First-principles data

the proton-transfer transition state of the gas-phase ligand exchange PtF₆ + HN(CH₃)₂ → Pt(N(CH₃)₂)F₅ + HF (reaction in the triplet state) was studied in ωB97X-D3(BJ), where its H···F separation in the nascent bond equals 0.97 Å and its H–F Mayer bond order (forming bond) equals 0.84. the reactant complex (RC) of the protolysis Ti(CH₃O)₃F(g) + CH₃OH(g) → Ti(CH₃O)₄(g) + HF(g) (S = 0) was studied in ωB97X-D3(BJ), where its H-F bond distance (bond that forms during the reaction) equals 3.15 Å and its bond order (Mayer) of the H–F bond formed on going from reactants to products equals 0.00. the saddle point for the gas-phase Mo(CH₃O)F₅ + CH₃OH → Mo(CH₃O)₂F₄ + HF protonolysis reaction (on the singlet potential energy surface) was studied in ωB97X-D3(BJ), where its H···F separation in the nascent bond equals 1.06 Å and its H–F Mayer bond order (forming bond) equals 0.62. Within ωB97X-D3(BJ), the reactant complex (RC) of the protolysis HfF₄(g) + CH₃CH₂OH(g) → Hf(CH₃CH₂O)F₃(g) + HF(g) (S = 0) is found to have a H-F bond distance (bond that forms during the reaction) of 2.46 Å and a bond order (Mayer) of the H–F bond formed on going from reactants to products of 0.00.